First-principles data

Tm2Ru in I4/mcm; DFT-r2SCAN; D<sub>calc</sub> 10.64 g/cc; ΔE vs. competing phases 24 meV atom⁻¹; DOS(E<sub>F</sub>) 0.51 per eV per atom
Sc<sub>2</sub>BC<sub>2</sub> in I4/mmm; r2SCAN+rVV10; D<sub>calc</sub> 3.52 g/cc; ΔE vs. competing phases -21 meV atom⁻¹; E<sub>coh</sub> 6.75 eV/atom; DOS(E<sub>F</sub>) 0.34 per eV per atom